Simulation summary

| formula | space group | functional | result |
|---|---|---|---|
| CsNaCeCl6 | No. 163 | r2SCAN+rVV10 | mean atoms-in-molecules (AIM) basin volume for Cs 39.4 Å3; mean atoms-in-molecules (AIM) basin volume for Na 9.0 Å3; mean atoms-in-molecules (AIM) basin volume for Ce 17.6 Å3; mean atoms-in-molecules (AIM) basin volume for Cl 36.4 Å3 |
| K6Co2O7 | No. 14 | r2SCAN+U | mean atoms-in-molecules (AIM) basin volume for K 20.2 Å3; mean atoms-in-molecules (AIM) basin volume for Co 9.1 Å3; mean atoms-in-molecules (AIM) basin volume for O 18.5 Å3 |
| Sc6InS4 | No. 63 | r2SCAN meta-GGA | mean atoms-in-molecules (AIM) basin volume for Sc 12.6 Å3; mean atoms-in-molecules (AIM) basin volume for In 39.2 Å3; mean atoms-in-molecules (AIM) basin volume for S 24.8 Å3 |
| Fe-1212 (Sr2YCu2FeO7) | No. 46 | r2SCAN+U | mean atoms-in-molecules (AIM) basin volume for Sr 16.4 Å3; mean atoms-in-molecules (AIM) basin volume for Y 11.9 Å3; mean atoms-in-molecules (AIM) basin volume for Cu 9.6 Å3; mean atoms-in-molecules (AIM) basin volume for Fe 10.4 Å3; mean atoms-in-molecules (AIM) basin volume for O 13.5 Å3 |
| TaRu2Zn | P4/mmm | r2SCAN meta-GGA | mean atoms-in-molecules (AIM) basin volume for Ta 12.6 Å3; mean atoms-in-molecules (AIM) basin volume for Ru 17.0 Å3; mean atoms-in-molecules (AIM) basin volume for Zn 11.1 Å3 |
| FrAgF6 | R-3m | r2SCAN meta-GGA | mean atoms-in-molecules (AIM) basin volume for Fr 38.9 Å3; mean atoms-in-molecules (AIM) basin volume for Ag 9.7 Å3; mean atoms-in-molecules (AIM) basin volume for F 17.0 Å3 |
| Mn2NiRh5 | No. 55 | r2SCAN meta-GGA | mean atoms-in-molecules (AIM) basin volume for Mn 9.8 Å3; mean atoms-in-molecules (AIM) basin volume for Ni 11.3 Å3; mean atoms-in-molecules (AIM) basin volume for Rh 15.1 Å3 |
| BaPdGa3 | No. 107 | r2SCAN meta-GGA | mean atoms-in-molecules (AIM) basin volume for Ba 25.4 Å3; mean atoms-in-molecules (AIM) basin volume for Pd 23.8 Å3; mean atoms-in-molecules (AIM) basin volume for Ga 20.1 Å3 |